Simulation summary

compound, symmetry, system, method, result
Mg2SnSe4, I-42m, -, MS-PBEl, conduction-band effective mass 0.34 m0
AlPd2Y, R-3m, -, r2SCAN, formation energy per atom -0.93 eV atom⁻¹
SnHfS2Te2, P3m1, "ε_[11-20] = +1%, uniaxial", HSE06+D3(BJ), calculated band gap 0.00 eV
HgCaO2, R-3m, "ε_[11-20] = +4.5%, uniaxial", GLLB-SC, calculated minimum vertical band gap 4.985 eV